DFT results

- Sm₃NiGaS₇ [P6₃]: DFT (PBE) E_f -1.8 eV per atom
- Ti2PdZn [P4/mmm]: DFT (PBE) E_f -0.3 eV per atom
- V₂SSe₃ [P3m1]: PET-OMat-S (machine-learned potential) (remark: doubtful: it includes the strain energy of another functional's geometry) E_f -0.7 eV per atom
- Sc₂BiAlO₆ [P6̄m2]: SevenNet-l3i5 (machine-learned potential) E_f -2.5 eV per atom